B1 AlN; GW (G₀W₀@HSE06); calculated largest gap near EF 6.667 eV; calculated HOMO-LUMO energy gap ΔEHL 6.667 eV; vs experiment: AlN (wurtzite, P63mc): band gap 6.2 eV (298 K)
Cd2 Hg1 Se3 (R3, no. 146), Mg-for-Cd substitution (Mg(Cd)) (site 2 of 2), 1 out of 8; DD-PBE0+SOC; calculated largest gap near EF 0.769 eV; calculated HOMO-LUMO energy gap ΔEHL 0.769 eV